Simulation summary

calcium gallium germanide (Ca₂GaGe₃) (#69) | r²SCAN | mean Ca Bader volume: 14.9 Å3 | mean Ga Bader volume: 23.6 Å3 | mean Ge Bader volume: 28.0 Å3
SrMgSF₂ (#99) | r²SCAN | mean Sr Bader volume: 17.2 Å3 | mean Mg Bader volume: 5.2 Å3 | mean S Bader volume: 33.8 Å3 | mean F Bader volume: 15.3 Å3
thallium cobalt bromide (Tl₂CoBr₄) (#11) | r2SCAN+U+rVV10 | mean Tl Bader volume: 31.7 Å3 | mean Co Bader volume: 13.3 Å3 | mean Br Bader volume: 36.4 Å3
LuHS (P-6m2) | r²SCAN | mean Lu Bader volume: 12.7 Å3 | mean H Bader volume: 6.5 Å3 | mean S Bader volume: 22.7 Å3
yttrium palladium silicide (Y₂PdSi₃) (#191) | r²SCAN | mean Y Bader volume: 15.5 Å3 | mean Pd Bader volume: 23.8 Å3 | mean Si Bader volume: 20.6 Å3
C12H8Br2O (Ccc2) | r2SCAN+rVV10 | mean C Bader volume: 10.5 Å3 | mean H Bader volume: 6.2 Å3 | mean O Bader volume: 14.9 Å3 | mean Br Bader volume: 39.6 Å3
HfZr2NbO (P4/mmm) | r²SCAN | mean Hf Bader volume: 18.4 Å3 | mean Zr Bader volume: 17.0 Å3 | mean Nb Bader volume: 27.1 Å3 | mean O Bader volume: 9.9 Å3
SrTi(PO₄)₂ (#12) | r²SCAN | mean Sr Bader volume: 17.8 Å3 | mean Ti Bader volume: 6.7 Å3 | mean P Bader volume: 2.8 Å3 | mean O Bader volume: 15.5 Å3
silver plutonium selenide (AgPuSe₂) (#113) | r2SCAN+rVV10 | mean Ag Bader volume: 21.8 Å3 | mean Pu Bader volume: 20.9 Å3 | mean Se Bader volume: 29.5 Å3
GeBi₂Po₄ (#166) | r2SCAN+rVV10 | mean Ge Bader volume: 22.4 Å3 | mean Bi Bader volume: 29.8 Å3 | mean Po Bader volume: 39.2 Å3
Cu₃Cr₈GeS₁₆ (#160) | r²SCAN | mean Cu Bader volume: 13.7 Å3 | mean Cr Bader volume: 9.6 Å3 | mean Ge Bader volume: 14.0 Å3 | mean S Bader volume: 22.2 Å3
CaPt₅ intermetallic (#191) | r²SCAN | mean Ca Bader volume: 13.2 Å3 | mean Pt Bader volume: 19.1 Å3
Ti₄VGa₃ intermetallic (#140) | r²SCAN | mean Ti Bader volume: 12.2 Å3 | mean V Bader volume: 13.5 Å3 | mean Ga Bader volume: 21.4 Å3
LaNiIrGa2 (P4/nmm) | r²SCAN | mean La Bader volume: 20.7 Å3 | mean Ni Bader volume: 17.1 Å3 | mean Ir Bader volume: 21.2 Å3 | mean Ga Bader volume: 15.5 Å3
La₂Rh₄Ge₃Bi (#115) | r²SCAN | mean La Bader volume: 21.3 Å3 | mean Rh Bader volume: 20.4 Å3 | mean Ge Bader volume: 17.1 Å3 | mean Bi Bader volume: 22.1 Å3
Ag(C₈H₆ON₄S)(PF₆) (#8) | r2SCAN+rVV10 | mean S Bader volume: 15.5 Å3 | mean F Bader volume: 14.1 Å3
PdAg₆Au₅ intermetallic (#12) | r²SCAN | mean Pd Bader volume: 16.4 Å3 | mean Ag Bader volume: 16.1 Å3 | mean Au Bader volume: 18.6 Å3
VRh6Ir (P4/mmm) | r²SCAN | mean V Bader volume: 9.2 Å3 | mean Rh Bader volume: 14.1 Å3 | mean Ir Bader volume: 15.3 Å3
Sc₃Ag₂Al intermetallic (#65) | r²SCAN | mean Sc Bader volume: 12.3 Å3 | mean Ag Bader volume: 27.8 Å3 | mean Al Bader volume: 26.5 Å3
CrPd₂Pt intermetallic (#123) | r²SCAN | mean Cr Bader volume: 10.2 Å3 | mean Pd Bader volume: 15.4 Å3 | mean Pt Bader volume: 18.2 Å3
cesium silver fluoride (CsAg₅F₈) (#12) | r²SCAN | mean Cs Bader volume: 33.0 Å3 | mean Ag Bader volume: 17.3 Å3 | mean F Bader volume: 13.8 Å3
La6Ag5Zn (Immm) | r²SCAN | mean La Bader volume: 25.1 Å3 | mean Ag Bader volume: 30.6 Å3 | mean Zn Bader volume: 27.9 Å3
antifluorite dirhodium phosphide | r²SCAN | mean Rh Bader volume: 15.1 Å3 | mean P Bader volume: 11.6 Å3
Ac₂SeF₄ (#166) | r²SCAN | mean Ac Bader volume: 21.3 Å3 | mean Se Bader volume: 35.0 Å3 | mean F Bader volume: 13.0 Å3